First-principles data

SevenNet-l3i5 (machine-learned potential) predicts that Zn$_{4}$HgTe$_{5}$ (I-4m2) has a G$_{Hill}$ of 17.47 GPa, an E$_{Hill}$ of 46.13 GPa, a second-order elastic constant C$_{11}$ of 71.47 GPa, a second-order elastic constant C$_{12}$ of 20.06 GPa, a second-order elastic constant C$_{13}$ of 36.28 GPa and a second-order elastic constant C$_{33}$ of 56.45 GPa.

GGA-PBE predicts that Na$_{3}$Cl$_{2}$Br (Immm) has a G$_{Hill}$ of 13.23 GPa and an E$_{Hill}$ of 33.19 GPa.